Calculated properties

amorphous phase of In-Ga-Zn-O with 5:1:6 cation stoichiometry, Zn atom (bonded to 4 O and 1 H; to 5 O without the defect; 2.22 Å from the defect) at an O vacancy holding one H (charge +1; as H on metal; the missing O was bonded to 2 In and 2 Zn; nearest metals In at 1.8 Å, In at 2.1 Å, Zn at 2.4 Å, Zn at 2.7 Å and Zn at 2.9 Å)
functional: LAK on r²SCAN geometries
remark: such values missed their lab check; a learned potential made the glass; includes a lasting rearrangement of the glass
quadrupole coupling C_Q of ⁶⁷Zn: 19.1 MHz

isolated Ru adatom on Ta(110) whose top layer contains Mg at a fraction of 1/4
functional: RPBE
remark: not checked against measurements; the adatom is metastable, as it's lower once it enters or rearranges the surface; the added element's arrangement is assumed
hopping diffusion barrier in the easiest direction: 1.832 eV
hopping diffusion barrier in the second easiest direction: 1.832 eV
barrier for exchange with a surface atom: 0.963 eV

near-interface V_O for SiO2 on the polar c-plane faces of 4H-SiC, 5.6 Å into the amorphous SiO2 from interface 2, the C face, (000-1), of 4H-SiC against SiO2, total charge 0, reaction: Si-Si + H2 → Si-H + H-Si
functional: r²SCAN+rVV10
remark: one path at one site in one model; not checked against measurements
forward barrier: 2.45 eV
reverse barrier: 2.88 eV
reaction energy (final less initial state): -0.43 eV

amorphous In-Zn mixed oxide with a molar In-to-Zn ratio of 5:1, O atom (bonded to 3 In; 3.74 Å from the defect) at interstitial H (charge -1; as a hydroxyl; nearest metals In at 2.6 Å, In at 2.8 Å, In at 2.8 Å, In at 2.8 Å and In at 2.8 Å)
functional: r²SCAN
remark: such values missed their lab check; a learned potential made the glass; it may ionize in a larger cell; metals trap two of the electrons, and in HSE06 such forms are almost never as stable as charge +1; includes a lasting rearrangement of the glass; the sign means little, as η is near 1
quadrupole coupling C_Q of ¹⁷O: -2.54 MHz
field-gradient asymmetry η: 0.93

transition state in the aqueous cleavage of the Hf-N bond of HfF3-NHHf(OH)3 (a cluster model of the oxidised surface of a nitride of Hf) by water, 3 further explicit waters, in pure water, hydrolysis; at this point: Hf-N breaks
functional: ωB97M-V/SMD//B3LYP-D4
Hf-N Wiberg bond order (bond to the leaving group): 0.05
intrinsic atomic orbital charge on the central Hf: 1.88 e
intrinsic atomic orbital charge on the leaving N: -0.97 e

reaction of HF with GaCl2(H2O)–NHGa(OH)2(H2O) (model compound for GaN) that cleaves the Ga–N linkage in aqueous solution, extra explicit waters: 3, etchant: 1 M, path: new group binds to the metal first
functional: B3LYP-D4/C-PCM
remark: this method missed its lab check; the metal has fewer neighbors than in many solids, so may react far more easily than its film; the metal may hold too few waters; ωB97M-V's barriers on metals are below measured ones; forms with a further bridge, which can be much lower, were left out
Gibbs energy rise at 25 °C (between the two points that set ωB97M-V's barrier): 62.5 kJ/mol

interstitial oxygen near the interface between amorphous Hf0.5Zr0.5O2 and the underlying amorphous SiO2, 1.2 Å inside a-Hf0.5Zr0.5O2 from interface 1, Zr coordination number 3 (q = +1) and 3 (q = -2)
functional: HSE06
remark: one site in one model; the defect moves or rebonds away from this site
net spin moment (charge state -2): 0.00 μB
length of the O atom's shortest bond, to Zr (charge state -2): 2.056 Å
intrinsic atomic orbital (IAO) charge of the O atom (charge state -2): -0.79 e

wurtzite aluminium nitride, Sb_N defect, charge +2, spin 1, about Cs symmetry, nucleus: Sb with 4 Al at 2.44 to 2.56 Å, part of the defect and with the most spin
functional: PBEsol on HSE06 geometries
remark: the isotropic part lacks core polarization; in a test radical the isotropic part was over 25% off the all-electron value
isotropic ¹²¹Sb hyperfine coupling a: 156 MHz
axial ¹²¹Sb hyperfine coupling b (A∥ = a + 2b): -210 MHz

the gas-phase protolysis W((CH3)3CN)2(N(CH3)2)2 + HCOOH → W((CH3)3CN)2(N(CH3)2)(HCOO) + HN(CH3)2
functional: PBE0-D3(BJ)//ωB97X-D3(BJ)
remark: the same calculation in ωB97M-V missed its lab check on activation energies; the saddle lies below the separated products; a lower saddle may exist
activation enthalpy at 298 K (from separated reactants, singlet path): -38.3 kJ/mol

the reaction RhCl(CO)2* + O* → RhCl(CO)* + CO2* on Rh(211) precovered with 7.5 O per nm², 1.07 nm² cell
functional: optB88-vdW//rev-vdW-DF2
remark: the same calculation in rev-vdW-DF2 missed its lab check on clean surfaces' barriers; the barrier may be too high, as the path starts above the reactants' lowest state; the layer rearranges into a higher form than its reference, and a lower one may exist; the clean surface's value is doubtful; the barrier may be too low, as DFT didn't follow the whole path; it binds differently on the clean surface
energy of the transition state less that on the clean surface, both relative to the gas: 3.15 eV

SiI(OCH3)3 + HI → SiI2(OCH3)2 + CH3OH protolysis transition state in the gas phase, reaction path with 2S+1 = 1
functional: ωB97X-D3(BJ)
H-O distance (forming bond): 1.00 Å
H-O Mayer bond order (forming bond): 0.80

elemental silicon-I, F_i–Sn_Si center, spin magnetic moments of 0 and 1 μB in charge states +1 and 0, respectively, metastable in charge state +1
functional: HISS
remark: it has rearranged away from the named sites; one charge is never the lowest (negative U); the pair isn't bound at some charges
mass-weighted displacement ΔQ between the charge states (+1/0): 2.76 amu^½ Å
largest displacement of an atom between the charge states (+1/0): 0.28 Å

tetragonal (P42/nmc) phase of Hf0.5Zr0.5O2 doped with Na on 6.25% of cation sites, with 4.69% of the O sites vacant for charge compensation, stress-free, Hf15Zr15Na2O61 SQS supercell, one configuration
functional: LDA
remark: the same calculation in r2SCAN+rVV10 missed its lab check; the tetragonal cell is distorted, and is tetragonal only on average; linear only in small fields
mean static permittivity (at fixed strain): 28.6
lowest principal static permittivity (at fixed strain): 26.1
middle principal static permittivity (at fixed strain): 28.5
highest principal static permittivity (at fixed strain): 31.0

the aqueous cleavage of the Ge-Si bond of GeH2(SiH3)-SiH3 (a cluster model of SiGe) by F⁻, 6 further explicit waters, etchant at 1 mol/L, direct path with no adduct
functional: r²SCAN-D4/SMD//B3LYP-D4
remark: this method missed its lab check; no saddle was found, so a constrained structure stands in for it
Gibbs energy of the first transition state relative to the separated reactants (Ge-F forms and Ge-Si breaks, 25 °C): 166.6 kJ/mol
Gibbs energy of the second transition state relative to the separated reactants (Ge-O forms, 25 °C): 169.9 kJ/mol

bare Al(111), ordered monolayer of the phosphonic acid C12H24F3O3P (R-PO(OH)2 → RPO3H* + ½ H2, R = 12,12,12-trifluorododecyl), 4.84 molecules per nm², 1 per cell
functional: rev-vdW-DF2
remark: not checked against measurements
work function of the uncoated surface: 4.32 eV

clean GaAs(110) surface, etch step *AsH2 + *AsH → *As + AsH3(g) (AsH3 forming from AsH2 and a neighbouring AsH; once the site has reacted with 3 HBr), 1.35 nm² supercell
functional: rev-vdW-DF2//r²SCAN+rVV10
remark: not checked against measurements; a better way to the gas may need less; the product's form varies between like surfaces
desorption energy of the gaseous product: 0.84 eV

the gas-phase abstraction TaI5 + SiH3 → TaI4 + SiH3I
functional: ωB97X-D3(BJ)
reaction entropy at 298 K and 1 bar: 12.1 J/(mol K)

wurtzite ZnO (P63mc), N on O's site next to a vacancy of O, charge +1, Cs symmetry, local vibrational mode: the highest of 3 found about its light atoms
functional: PBEsol at r²SCAN's lattice
remark: its lab check passed, but had no case like this
harmonic wavenumber: 688 cm-1

tetragonal (P42/nmc) Hf0.25Zr0.75O2 doped with 6.25 at.% Ti (cation basis), stress-free, Zr23Hf7Ti2O64 SQS supercell, one configuration
functional: r²SCAN+rVV10
density: 6.950 g/cm³

amorphous phase of In-Ga-Zn-O with 2:3:1 cation stoichiometry, Ga atom (bonded to 4 O; 2.68 Å from the defect) at an O vacancy holding one H (charge +1; as H on metal; the missing O was bonded to 3 In and 1 Ga; nearest metals In at 2.3 Å, In at 2.4 Å, Ga at 2.4 Å, In at 2.5 Å and Ga at 2.8 Å)
functional: LAK on r²SCAN geometries
remark: such values missed their lab check; a learned potential made the glass
quadrupole coupling C_Q of ⁷¹Ga: -16.8 MHz

reaction of HCl with Zr(OH)F2–OZr(OH)3 (model compound for ZrO2) that cleaves the Zr–O linkage in aqueous solution, route starting with metal binding of the new group, in 1 M pre-associated etchant with 3 extra explicit solvent waters
functional: ωB97M-V/C-PCM//B3LYP-D4
remark: this method missed its lab check; the metal has fewer neighbors than in many solids, so may react far more easily than its film; the metal may hold too few waters; ωB97M-V's barriers on metals are below measured ones; forms with a further bridge, which can be much lower, were left out
Gibbs energy barrier at 25 °C (largest rise from the reactants or any minimum reached first): 61.6 kJ/mol
log10 of the Eyring rate per bond in s⁻¹ (25 °C, 1 mol/L of preassociated etchant): 2.0

reaction Ti(N(CH3)2)3(Cp)* → Ti(cyclo[CCHCHCHCH])(N(CH3)2)3* + H* on Si-terminated C54-TiSi2(111) precovered with 8.8 Cl per nm², 1.82 nm² surface supercell
functional: harmonic transition-state theory on optB88-vdW//rev-vdW-DF2
remark: the same calculation in rev-vdW-DF2 missed its lab check on clean surfaces' barriers; the surface itself rearranges; the layer rearranges into a lower form than its reference; an adsorbed state may be short-lived; counts from the reactant's rearranged layer; the top may be too high, as its layer is in a higher form than the reactant's; may include a further rebuilding of the surface; may be too fast, as any rise to the separated fragments isn't counted
log10 of the forward rate constant in s⁻¹ (200 °C): -15.3
log10 of the forward rate constant in s⁻¹ (300 °C): -10.1
log10 of the forward rate constant in s⁻¹ (400 °C): -6.5

amorphous In-Ga-Zn oxide (In:Ga:Zn = 1:1:2), O atom (bonded to 1 Ga and 2 Zn; 3.01 Å from the defect) at an O vacancy holding one H (charge -1; as H on metal; the missing O was bonded to 1 In, 1 Ga and 1 Zn; nearest metals Ga at 1.7 Å, In at 2.2 Å, Zn at 2.4 Å, Zn at 3.1 Å and Zn at 3.2 Å)
functional: r²SCAN
remark: not checked against measurements; a learned potential made the glass; it may ionize in a larger cell; metals trap two of the electrons, and in HSE06 such forms are almost never as stable as charge +1; without the cell's charged background, about 0.2 eV higher per unit of positive charge; with the core hole its sign may differ
initial-state O 1s binding-energy shift (relative to its element's mean in the defect-free film): -0.30 eV
initial-state O 1s binding-energy shift (relative to the same atom without the defect): -0.02 eV

monoclinic ZrO2 (P21/c), Sc on Zr's site next to Ti on Zr's site, charge -1
functional: r²SCAN
Bader charge of O (one atom 3.1 Å from the defect's centre): -1.33 e
Bader charge of Zr (one atom 3.1 Å from the defect's centre): 2.66 e
Bader charge of O (one atom 3.2 Å from the defect's centre): -1.33 e
Bader charge of O (one atom 3.6 Å from the defect's centre): -1.33 e
Bader charge of O (one atom 3.8 Å from the defect's centre): -1.35 e
Bader charge of O (one atom 4.0 Å from the defect's centre): -1.36 e